Calculated properties

Formula	Case	Functional	Remark	Result
Hf(N(CH3)2)3(NH)* ⟶ Hf(N(CH3)2)3* + NH* at the Hf/N-terminated HfN(100) surface	-	RPBE//rev-vdW-DF2	-	forward barrier E_a,fwd, referenced to the adsorbed reactant 2.19 eV
Ir(acac)(CO)_ad → Ir(acac)_ad + CO_ad on iridium (100)	acac: acetylacetonate	optB88-vdW//rev-vdW-DF2	the same calculation in rev-vdW-DF2 missed its lab check	forward barrier E_a,fwd, referenced to the adsorbed reactant 0.30 eV
the reaction SiH3N(CH3)2* → N(CH3)2* + SiH3* on Si-terminated tetragonal MoSi2(112) precovered with 3.6 (Cp) per nm²	1.65 nm² cell	rev-vdW-DF2	this method missed its lab check on clean surfaces' barriers; the layer rearranges into a higher form than its reference, and a lower one may exist; the search may have missed a lower arrangement of the layer	forward barrier E_a,fwd, referenced to the adsorbed reactant 1.45 eV; energy of the activated complex relative to the reactant in the gas phase 1.07 eV
dissociation of adsorbed BF into adsorbed B and F on Rh(100)	-	rev-vdW-DF2	this method missed its lab check	forward barrier E_a,fwd, referenced to the adsorbed reactant 1.72 eV
reaction Ru(PhEt)(chd)* → Ru(chd)* + PhEt* on Ru(0001) precovered with 3.8 NH per nm²	1.59 nm² cell, PhEt: ethylbenzene, chd: 1,3-cyclohexadiene	optB88-vdW//rev-vdW-DF2	the same calculation in rev-vdW-DF2 missed its lab check on clean surfaces' barriers	forward barrier E_a,fwd, referenced to the adsorbed reactant 1.14 eV
the reaction Si2Cl6* → SiCl2SiCl3* + Cl* on Si-terminated PtSi(011) (axes b < a < c) precovered with 5.7 Cl per nm²	1.58 nm² cell	r2SCAN+rVV10//rev-vdW-DF2	the same calculation in rev-vdW-DF2 missed its lab check on clean surfaces' barriers; the surface itself rearranges; DFT didn't follow the whole path	forward barrier E_a,fwd, referenced to the adsorbed reactant 2.43 eV; energy of the activated complex relative to the reactant in the gas phase 2.06 eV
the reaction Al(CH3CH(CH2)CH3)* → Al* + CH3CH(CH2)CH3* on Al-terminated D023-ZrAl3(110)	-	RPBE//rev-vdW-DF2	-	forward barrier E_a,fwd, referenced to the adsorbed reactant 0.85 eV
the reaction Al(CH3CH(CH2)CH3)2Cl* → Al(CH3CH(CH2)CH3)Cl* + CH3CH(CH2)CH3* on Al/Cu-terminated θ-CuAl2(101)	-	optB88-vdW//rev-vdW-DF2	the same calculation in rev-vdW-DF2 missed its lab check	forward barrier E_a,fwd, referenced to the adsorbed reactant 0.41 eV; energy of the activated complex relative to the reactant in the gas phase -1.25 eV